Relaxed structures from a DFT study of the aqueous cleavage of the Si-O bond of SiF3-OPO(OH)2 (a cluster model of phosphosilicate glass) by water (helped by H3PO4); 3 further explicit waters

They can include metastable forms and fragments. Learned potentials proposed many of the starting structures.

An intermediate (3 F, 13 H, 12 O, 2 P and 1 Si atoms, singlet), relaxed in B3LYP-D4 in a continuum of water:
31
pbc="F F F"
O 2.002 1.181 -2.156
P 1.637 -0.243 -2.386
O 2.691 -0.853 -3.389
O 0.207 -0.356 -3.079
O 1.598 -1.132 -1.137
Si 0.373 -1.558 0.07
F 0.908 -3.132 0.158
F 1.425 -1.102 1.313
F -0.725 -1.96 -1.164
O 1.173 0.51 3.488
O 1.269 2.015 0.157
P -0.171 1.522 0.481
O -1.245 2.38 -0.222
O -0.404 1.757 1.989
O -0.351 0.072 0.05
O -0.922 -2.012 1.313
O -2.252 -0.368 2.758
O -1.474 1.96 -2.712
H 2.552 -1.786 -3.632
H -0.361 -1.035 -2.643
H 0.258 1.282 2.657
H 1.361 -0.242 2.888
H 1.617 1.748 -0.769
H -1.366 2.213 -1.243
H -2.376 1.707 -2.966
H 0.713 0.127 4.253
H -0.721 -2.778 1.875
H -1.443 -1.324 1.868
H -3.178 -0.302 2.476
H -1.879 0.524 2.631
H -0.916 1.183 -2.926

An intermediate (3 F, 13 H, 12 O, 2 P and 1 Si atoms, singlet), relaxed in B3LYP-D4 in a continuum of water:
31
pbc="F F F"
O -0.568 0.731 -2.428
P -0.154 -0.626 -1.974
O -1.319 -1.685 -2.024
O 0.944 -1.187 -2.96
O 0.39 -0.616 -0.535
Si 1.423 -1.561 0.498
F 0.168 -2.584 0.958
F 2.485 -2.227 1.589
F 1.898 -2.581 -0.748
O -2.324 -1.594 0.428
O -1.681 2.319 -0.769
P -1.556 2.058 0.762
O -0.15 1.875 1.237
O -2.152 3.344 1.448
O -2.523 0.906 1.186
O 2.072 2.041 -0.372
O 2.769 -0.371 0.021
O 0.898 -0.386 1.84
H -1.854 -1.708 -1.176
H 1.438 -1.945 -2.586
H -3.102 -2.104 0.706
H -1.542 -2.038 0.822
H -1.223 1.67 -1.421
H 0.464 0.506 1.609
H -2.379 -0.041 0.859
H -3.059 3.591 1.192
H 1.237 2.108 0.151
H 2.512 0.618 -0.155
H 3.584 -0.398 0.55
H 1.503 -0.261 2.59
H 1.8 2.149 -1.297

An intermediate (3 F, 13 H, 12 O, 2 P and 1 Si atoms, singlet), relaxed in B3LYP-D4 in a continuum of water:
31
pbc="F F F"
O 1.302 -2.357 -1.086
P 0.443 -1.307 -1.854
O 0.861 0.109 -1.601
O 0.708 -1.62 -3.382
O -1.055 -1.593 -1.625
Si -2.259 -1.26 -0.387
F -3.406 -0.941 0.809
F -2.978 -0.191 -1.372
F -2.739 -2.806 -0.456
O 1.8 -2.261 1.416
O -1.707 -0.281 3.064
P -0.8 0.17 1.86
O 0.63 0.122 2.282
O -1.324 1.57 1.432
O -1.022 -0.8 0.657
O -0.586 2.298 -0.904
O 1.703 3.448 0.112
O 2.239 0.974 0.386
H 2.111 1.997 0.3
H 0.396 -2.488 -3.694
H 1.406 -3.02 1.873
H 1.445 -2.277 -0.069
H -2.64 -0.444 2.822
H 1.4 -1.466 1.836
H -1.048 1.896 0.493
H -0.153 1.496 -1.293
H -1.302 2.552 -1.508
H 2.274 3.919 -0.515
H 0.85 3.303 -0.359
H 1.692 0.681 1.183
H 1.757 0.573 -0.422
